DFT results

Q: What does PBEsol give for PtTiBa2O6 (space group Fm-3m, No. 225) (on the lattice of Ba2ZrPtO6)?
A: The calculated bandgap energy is 0.76 eV.

Task: estimate the PBEsol result for LiZrBi (space group P4/nmm) (on the lattice of ScZrBi).
Answer: calculated bandgap energy 0.00 eV

In experiments on unstrained TaN (ε, hexagonal B35), the band gap is 0 eV (a metal, no gap).
Q: What does HSE06 give for θ-TaN (space group P-6m2, No. 187) (+1.5% biaxial strain in the (10-10) plane)?
A: The calculated bandgap energy is 0.00 eV.

Q: What does GW (G0W0 from r2SCAN) give for MgCa2O3 (space group Immm, No. 71)?
A: The calculated bandgap energy is 6.43 eV.